DFT results

Formula & Symmetry & Theory & Result \\
\hline
LiNi2Al4 & P4/mmm & PBEsol & phonon contribution to the resistivity at T = 300 K along the best-conducting axis 5.63 micro-ohm cm; ratio of the largest to the smallest principal resistivity 1.12; ρph(77 K) from Ziman's resistivity formula 0.59 micro-ohm cm; temperature coefficient of the phonon-limited resistivity at 300 K 0.40 % per K; Drude transport lifetime τtr at T = 300 K 16.3 fs; plasma frequency (PBEsol) 7.17 eV \\
SrRu2P2 & I4/mmm & r2SCAN & phonon-limited resistivity at 300 K along the most conductive direction (r2SCAN) 22.21 micro-ohm cm; ρ_max/ρ_min over crystal directions in r2SCAN 1.13; phonon-limited resistivity at 77 K from the Ziman formula (r2SCAN) 3.46 micro-ohm cm; temperature coefficient of the phonon-limited resistivity at 300 K 0.38 % per K; Drude momentum relaxation time at T = 300 K calculated with r²SCAN 14.7 fs; Drude plasma frequency calculated with r2SCAN 3.80 eV \\
SrNaP & P-62m, #189 & HSE06 & calculated lowest direct bandgap 2.04 eV \\
ZnCdLi & P3m1, #156 & r2SCAN, for the best-conducting or the mean polarisation & lowest plasmon energy (best-conducting or mean polarization) 9.34 eV \\
Y₂H₂O & P-3m1, #164 & r2SCAN & intrinsic resistivity at 300 K 16.5 micro-ohm cm \\
BaSr2SiO & Imma & r2SCAN & mh* along the heaviest direction 0.84 mₑ; vertical energy spacing from the valence band edge to the next band below 0.20 eV; minimum energy separation to the next conduction band for states near the CBM 0.00 eV; minimum energy spacing between the highest and second-highest valence bands near the band edge 0.12 eV; max(⟨me*⟩, ⟨mh*⟩) 0.57 mₑ \\
Ga₂CuSe₃I & Cm, #8 & r2SCAN+rVV10 & volume 24.9 A^3/atom \\
PtTeI & P42/mmc & r2SCAN+rVV10, from the optical spectrum & ωp,intra 4.40 eV \\